Task: estimate the HISS+SOC result for the (100) facet of tetragonal barium strontium tungsten oxide (BaSrW2O8) (I-4m2, No. 119) (11.8 Å thick film).
Answer: ionization energy 9.00 eV

Q: What does SOGGA give for an isolated sheet of monoclinic calcium thallium iodide (CaTlI3) (P21/m, No. 11) (layer count 3)?
A: The ionization energy is 5.79 eV.

Task: estimate the DFT (r2SCAN) result for the (11-20) surface of Mg2Cd2S3Te (P3m1) (10.5 Å film).
Answer: ionization energy 5.51 eV

Task: estimate the hybrid DFT (HSE06) result for the beta-lead dioxide (100) surface (P42/mnm, No. 136) (5.0 Å thick film).
Answer: ionization energy 8.73 eV

Q: What does DFT (r2SCAN) give for the (010) surface of Sr2SnO2S2 (C2/m) (3.8 Å film)?
A: The ionization energy is 6.63 eV.

Q: What does DFT (PBEsol) give for the (11-20) surface of RhAl3S6 (R-3) (12.0 Å film)?
A: The ionization energy is 6.25 eV.

Q: What does hybrid DFT (HSE06) give for an isolated sheet of hafnium tin selenide (HfSn2Se6)?
A: The ionization energy is 6.76 eV.

Task: estimate the SCAN+rVV10 result for an isolated sheet of monoclinic PtSSe (Cm, No. 8) (layer count 2) (remark: doubtful).
Answer: ionization energy 5.64 eV

Q: What does PBEsol+D3(BJ) give for the monoclinic MgCd3SSe3 (010) surface (Cm, No. 8) (10.6 Å thick film)?
A: The ionization energy is 5.95 eV.

Task: estimate the HSE12 result for the monoclinic Bi2Ge2O7 (110) surface (C2/m, No. 12) (17.0 Å thick film).
Answer: ionization energy 7.20 eV

Q: What does DFT (r2SCAN) give for the (010) facet of monoclinic tin tantalum niobium oxide (SnTaNbO6) (Cm, No. 8) (3.8 Å thick film)?
A: The ionization energy is 6.69 eV.

Q: What does r2SCAN+D3(BJ) give for a sheet of GeP (R3m) (1 layer)?
A: The ionization energy is 6.01 eV.

Task: estimate the hybrid DFT (HSE06) result for the (010) facet of monoclinic yttrium tin telluride (Y4SnTe4) (C2/m, No. 12) (8.6 Å thick film).
Answer: ionization energy 4.37 eV

Task: estimate the DFT (LDA) result for the (100) facet of orthorhombic cesium rubidium magnesium bromide (CsRb2MgBr5) (Immm, No. 71) (5.2 Å thick film).
Answer: ionization energy 5.42 eV

Task: estimate the HSE03 result for the (11-20) facet of rhombohedral beryllium cadmium zinc sulfide (BeCd2ZnS4) (R3m, No. 160) (9.6 Å thick film).
Answer: ionization energy 6.44 eV

Task: estimate the DFT (r2SCAN) result for the (100) surface of CdZnSe2 (Pmn21) (6.2 Å film).
Answer: ionization energy 6.10 eV

Q: What does DFT (r2SCAN) give for the orthorhombic Al2NP (110) surface (Pmc21, No. 26) (12.0 Å thick film)?
A: The ionization energy is 5.45 eV.

Task: estimate the DFT (PBEsol) result for an isolated sheet of Ge2Si10H3 (Br substituted for the outermost H atoms).
Answer: ionization energy 5.17 eV

Task: estimate the hybrid DFT (HSE06) result for the orthorhombic gadolinium sesquisulfide (001) surface (Pnma, No. 62) (7.5 Å thick film).
Answer: ionization energy 7.40 eV

Q: What does DFT (r2SCAN) give for the β-NaFeO2-type magnesium tin nitride (100) surface (11.8 Å thick film)?
A: The ionization energy is 4.83 eV.

Q: What does HSE12 give for the (001) facet of marrite (AgPbAsS3) (10.8 Å thick film)?
A: The ionization energy is 6.11 eV.

Q: What does sX-LDA give for a sheet of WMo2Se3Te3 (remark: doubtful)?
A: The ionization energy is 5.18 eV.

Q: What does vdW-DF2 give for an isolated sheet of tetragonal ytterbium oxybromide (P4/nmm, No. 129) (layer count 2) (remark: 4f levels left out)?
A: The ionization energy is 7.63 eV.

Q: What does HISS+SOC give for the (110) facet of cubic cesium iridium hydride (Cs3IrH6) (Fm-3m, No. 225) (12.7 Å thick film)?
A: The ionization energy is 3.83 eV.

Task: estimate the DFT (r2SCAN) result for the (010) surface of CdZn3S3Te (Cm) (4.0 Å film).
Answer: ionization energy 6.26 eV

Task: estimate the hybrid DFT (HSE06) result for an isolated sheet of HfZrS2Te2.
Answer: ionization energy 5.37 eV

Q: What does DFT (r2SCAN) give for the (10-10) facet of rhombohedral magnesium titanium nitride (MgTiN2) (R-3m, No. 166) (3.5 Å thick film)?
A: The ionization energy is 4.05 eV.

Q: What does DFT (r2SCAN) give for the rhombohedral HfTeH2 (11-20) surface (R3m, No. 160) (5.3 Å thick film)?
A: The ionization energy is 5.12 eV.

Task: estimate the hybrid DFT (HSE06) result for the cubic Fr2NaAsBr6 (110) surface (Fm-3m, No. 225) (7.8 Å thick film).
Answer: ionization energy 6.71 eV

Q: What does DFT (PBEsol) give for the (11-20) surface of NaDySe2 (R-3m) (4.1 Å film)?
A: The ionization energy is 4.89 eV.

Task: estimate the DFT (r2SCAN) result for the (110) surface of Al2AsBi (I-42d) (10.6 Å film).
Answer: ionization energy 5.01 eV

Q: What does SG4 give for the (11-20) facet of hexagonal barium gold copper arsenide (Ba2AuCuAs2) (P-6m2, No. 187) (6.6 Å thick film)?
A: The ionization energy is 3.32 eV.